Computed values

r2SCAN run on tantalum (Ta) in #229, Os impurity (remark: this method missed its lab check on differences between solutes) finished: Q_vac (equilibrium, from the most stable site) = 5.20 eV
optB86b-vdW on r²SCAN geometries run on tungsten (W) in #223, Ge impurity (remark: the same calculation in r2SCAN missed its lab check on differences between solutes) finished: Q_vac (equilibrium, from the most stable site) = 5.86 eV
RPBE on r²SCAN geometries run on gold (Au) in #225, Cu impurity (remark: the same calculation in r2SCAN missed its lab check on differences between solutes) finished: Q_vac (equilibrium, from the most stable site) = 0.78 eV
RPBE on r²SCAN geometries run on zirconium (Zr) in #194, Na impurity (remark: the same calculation in r2SCAN missed its lab check on differences between solutes) finished: Q_vac (equilibrium, from the most stable site) = 2.58 eV